DFT results

Compound	Method	Remark	Log10 of the rate constant in cm³ molecule⁻¹ s⁻¹ (100 °C, high-pressure limit)	Log10 of the rate constant in cm³ molecule⁻¹ s⁻¹ (200 °C, high-pressure limit)	Log10 of the rate constant in cm³ molecule⁻¹ s⁻¹ (300 °C, high-pressure limit)	Log10 of the rate constant in cm³ molecule⁻¹ s⁻¹ (400 °C, high-pressure limit)
gas-phase reaction WO$_2$Cl$_2$ + CH$_3$C(O)OH → WO$_2$(CH$_3$C(O)O)Cl + HCl	transition-state theory with Eckart tunneling on ωB97M-V//ωB97X-D3(BJ)	this method missed its lab check on rates; a lower saddle may exist	-18.3	-17.5	-17.0	-16.7